DFT results

compound & space group & system & method & remark & E$_m$ (H_i, 3D) [eV] \\
\hline
O2 Sr1 & I4/mmm & ion: H, by: interstitial, directions: 3 & r²SCAN (on a learned potential's structures, which DFT didn't relax again where its forces were small, with any size correction from that potential's own relaxations) & here with no correction for the supercell's size & 0.85 \\